Calculated properties

cubic gallium arsenide, point defect Ir$_{Ga}$ by DD-RSH-CAM → shortest Ir–As bond length, q = +2 2.37 Å, Ir off-site displacement, q = +2 0.08 Å, shortest Ir–As bond length, q = +1 2.37 Å, Ir off-site displacement, q = +1 0.03 Å, shortest Ir–As bond length, q = 0 2.36 Å, Ir off-site displacement, q = 0 0.22 Å